With r²SCAN+rVV10, we obtain for GaBa [#63] a density of 5.03 g/cm³, a cohesive energy of 3.08 eV/atom and a states at Fermi level of 0.823 per eV per atom.

With r2SCAN meta-GGA, we obtain for NiPtGa2 [Fm-3m] a density of 12.07 g/cm³, an energy above competing phases of 135 meV/atom, a cohesive energy of 4.42 eV/atom and a states at Fermi level of 0.43 per eV per atom.

Calculations on TiSeS [#156] with rev-vdW-DF2 yield a density of 4.25 g/cm³, an energy above competing phases of 8 meV/atom and a states at Fermi level of 0.27 per eV per atom.

When BiVO4 (Pbcn) is measured, the density is 6.57 g/cm³ (pucherite, calculated from X-ray cell). With r²SCAN+rVV10, we obtain for BiVO₄ (BVO) [#60] a density of 6.85 g/cm³, an energy above competing phases of 14 meV/atom and a cohesive energy of 5.31 eV/atom.

With r2SCAN meta-GGA, we obtain for Zn₄NiLa [#187] a density of 7.50 g/cm³, a cohesive energy of 2.76 eV/atom and a states at Fermi level of 0.54 per eV per atom.

Calculations on BaZr2TeS3 [I4/mmm] with r²SCAN+rVV10 yield a density of 5.04 g/cm³, an energy above competing phases of 6 meV/atom, a cohesive energy of 5.65 eV/atom and a states at Fermi level of 0.19 per eV per atom.

With r2SCAN meta-GGA, we obtain for Ir₂RhNi [#99] a density of 17.13 g/cm³, a cohesive energy of 6.07 eV/atom and a states at Fermi level of 1.028 per eV per atom.

Calculations on CsRbK2F4 [P4/mmm] with BEEF-vdW yield a density of 3.16 g/cm³.

With r2SCAN meta-GGA, we obtain for Fe₂UAs₂ [#139] (NM calculation) a density of 11.03 g/cm³, a cohesive energy of 4.27 eV/atom and a states at Fermi level of 1.275 per eV per atom.

Calculations on Lu2Ni2In [Cmmm] with r2SCAN meta-GGA yield a density of 10.16 g/cm³, an energy above competing phases of -28 meV/atom, a cohesive energy of 4.63 eV/atom and a states at Fermi level of 0.48 per eV per atom.

With r²SCAN+rVV10, we obtain for Mo₄LiB₄ [#115] a density of 7.38 g/cm³, an energy above competing phases of 75 meV/atom, a cohesive energy of 6.05 eV/atom and a states at Fermi level of 0.33 per eV per atom.

Calculations on AuCaSi [#44] with r2SCAN meta-GGA yield a density of 7.33 g/cm³, an energy above competing phases of -9 meV/atom, a cohesive energy of 4.14 eV/atom and a states at Fermi level of 0.29 per eV per atom.

With r²SCAN+rVV10, we obtain for MgH₂F₄ [#31] a density of 2.64 g/cm³, an energy above competing phases of 14 meV/atom and a cohesive energy of 4.04 eV/atom.

With r2SCAN meta-GGA, we obtain for Au₃Pd₃Hf₂ [#115] a density of 15.65 g/cm³, an energy above competing phases of 18 meV/atom, a cohesive energy of 5.10 eV/atom and a states at Fermi level of 0.25 per eV per atom.

With r2SCAN meta-GGA, we obtain for HgBa₂O₂Cl₂ [#64] a density of 5.73 g/cm³, an energy above competing phases of 84 meV/atom and a cohesive energy of 4.08 eV/atom.

Calculations on Hf4CP [R3m] with r2SCAN meta-GGA yield a density of 11.67 g/cm³, an energy above competing phases of 169 meV/atom, a cohesive energy of 6.86 eV/atom and a states at Fermi level of 0.46 per eV per atom.

Experiment gives HfSiO4 (I41/a) a density of 7.76 g/cm³ (scheelite type). With DFT-LDA, we obtain for reidite-type hafnium silicate a density of 7.95 g/cm³.

In experiments on WS2 (tungstenite, hexagonal, P63/mmc), the density is 7.5 g/cm³ (283 K). With r²SCAN+D4, we obtain for 2M-tungsten disulfide a density of 7.44 g/cm³, an energy above competing phases of 176 meV/atom and a states at Fermi level of 0.32 per eV per atom.

With r2SCAN meta-GGA, we obtain for BaLaPt2 [Pmmn] a density of 10.06 g/cm³, a cohesive energy of 5.40 eV/atom and a states at Fermi level of 0.593 per eV per atom.

With r2SCAN meta-GGA, we obtain for Pa₂AlGeTe₂ [#115] a density of 8.79 g/cm³, an energy above competing phases of 109 meV/atom, a cohesive energy of 4.79 eV/atom and a states at Fermi level of 0.27 per eV per atom.

With r2SCAN meta-GGA, we obtain for Zn₂NF (zinc nitride fluoride) [#33] a density of 5.13 g/cm³, an energy above competing phases of 13 meV/atom and a cohesive energy of 3.15 eV/atom.

With r2SCAN meta-GGA, we obtain for PdHf₂ [#139] a density of 13.31 g/cm³, an energy above competing phases of -59 meV/atom, a cohesive energy of 6.12 eV/atom and a states at Fermi level of 0.57 per eV per atom.

Calculations on Zr₃ICl₂ [#12] with vdW-DF-cx yield a density of 5.24 g/cm³ and a states at Fermi level of 0.23 per eV per atom.

With r²SCAN+rVV10, we obtain for Ba₄NTe₂Cl [#99] a density of 4.79 g/cm³, an energy above competing phases of 131 meV/atom and a cohesive energy of 4.26 eV/atom.